Task: estimate the PBEsol result for wurtzite zinc monoxide (space group P6_3mc) (under biaxial strain of +0.75% in the (0001) plane).
Answer: wavenumber of the lowest-lying optical phonon at the Brillouin zone centre (negative if imaginary) 89.44 1/cm, mean κ_lat (T = 300 K) 46.63 W/(m·K), lattice thermal conductivity perpendicular to the c axis at 300 K 45.07 W/(m·K), lattice thermal conductivity in the c direction at 300 K 49.75 W/(m·K) and isotropic average of the lattice thermal conductivity tensor at 300 K in the absence of isotopic disorder 51.41 W/(m·K)
Experiment gives unstrained ZnO (P63mc) a thermal conductivity of 60 W/(m K) (ceramic, 298 K, 0.5% porosity) and a thermal conductivity of 54 W/(m K) (single crystal, along c, 300 K). Experiment gives unstrained ZnO (wurtzite, P63mc) a thermal conductivity of 60 W/(m K) (in the basal plane).